Crystal; Case; Method; Remark; Energy relative to the wurtzite phase [meV per formula unit]
cubic zinc-blende Al0.67Sc0.33N with 8.33% of the cations substituted by Ca and 8.33% by Ti; stress-free, one quasi-random Al24Sc16Ti4Ca4N48 cell; LDA; not checked against measurements; 128.5
layered hexagonal (held flat) Al0.67Sc0.33N with Si on 8.33% of the cation sites and C on 8.33% of the anion sites; stress-free, one quasi-random Al28Sc16Si4C4N44 cell; r2SCAN; not checked against measurements; 150.7
zinc and germanium co-doped AlN, rocksalt phase, at 4.17% and 4.17% of the cation sites, respectively; stress-free, one quasi-random Al44Zn2Ge2N48 cell; r²SCAN+rVV10; this method missed its lab check; 367.0
cubic zinc-blende Al0.67Sc0.33N with 8.33% of the cations substituted by Zn and 8.33% by Si; stress-free, one quasi-random Al24Sc16Si4Zn4N48 cell; PBEsol; not checked against measurements; 69.3
cubic zinc-blende GaN with 25% of the cations substituted by Be and 25% by Ge; stress-free, one quasi-random Ga24Be12Ge12N48 cell; r²SCAN+rVV10; not checked against measurements; -4.8
rock salt Al0.67Sc0.33N with Zn on 2.08% of the cation sites and Ti on 2.08% of the cation sites; stress-free, one quasi-random Al30Sc16TiZnN48 cell; PBEsol; the same calculation in r2SCAN+rVV10 missed its lab check; 28.3
zinc blende GaN with Be on 4.17% of the cation sites and Hf on 4.17% of the cation sites; stress-free, one quasi-random Ga44Be2Hf2N48 cell; LDA; not checked against measurements; 21.6
zincblende GaN with 25% Nd cation substitution; stress-free, one quasi-random Ga36Nd12N48 cell; r²SCAN+rVV10; not checked against measurements; 73.4
cubic zinc-blende Al0.75Sc0.25N with 4.17% of the cations substituted by Mg and 4.17% by Si; stress-free, one quasi-random Al32Sc12Si2Mg2N48 cell; HSE06 on r²SCAN+rVV10 geometries; not checked against measurements; 115.5
rock salt AlN with Li on 4.17% of the cation sites and Hf on 8.33% of the cation sites; stress-free, one quasi-random Al42Hf4Li2N48 cell; LDA; the same calculation in r2SCAN+rVV10 missed its lab check; 132.2
lithium and scandium co-doped ZnO, rocksalt phase, at 8.33% and 8.33% of the cation sites, respectively; stress-free, one quasi-random Zn40Li4Sc4O48 cell; r²SCAN+rVV10; this method missed its lab check; 36.5
Mg/Ge co-substituted AlN in the layered hexagonal phase, kept flat, with cation-site fractions of 16.7% and 16.7%, respectively; stress-free, one quasi-random Al32Mg8Ge8N48 cell; HSE06 on r²SCAN+rVV10 geometries; not checked against measurements; 252.3
rock salt Al0.75Sc0.25N with P on 2.08% of the anion sites; stress-free, one quasi-random Al36Sc12PN47 cell; PBEsol; the same calculation in r2SCAN+rVV10 missed its lab check; 123.3
Zn0.67Mg0.33O in the NaCl (B1) structure with 12.5% indium on the metal sites and compensating metal vacancies on 6.25% of them; stress-free, one quasi-random Zn23Mg16In6O48 cell; r²SCAN+rVV10; this method missed its lab check; -82.1
zinc blende BeO with Zn on 8.33% of the cation sites; stress-free, one quasi-random Be44Zn4O48 cell; PBEsol; not checked against measurements; 8.9
zinc blende AlN with In on 4.17% of the cation sites and La on 4.17% of the cation sites; stress-free, one quasi-random Al44In2La2N48 cell; LDA; not checked against measurements; 38.6
Zn/Sn co-substituted GaN in the layered hexagonal phase, kept flat, with cation-site fractions of 16.7% and 16.7%, respectively; stress-free, one quasi-random Ga32Zn8Sn8N48 cell; LDA; not checked against measurements; 387.3
layered hexagonal (held flat) ZnO with Y on 8.33% of the cation sites and compensating vacancies on 4.17% of the cation sites; stress-free, one quasi-random Zn42Y4O48 cell; r²SCAN+rVV10; not checked against measurements; 110.0